{"compound": "amorphous InGaZnO4 (cooled at 270 K/ps)", "system": "O atom (bonded to 1 Ga and 2 Zn at 1.84 to 1.92 Å), defect-free, quenched sample 2", "method": "LAK on r²SCAN geometries", "remark": "such values missed their lab check; a learned potential made the glass", "nuclear quadrupole coupling constant C_Q of ¹⁷O [MHz]": 4.71}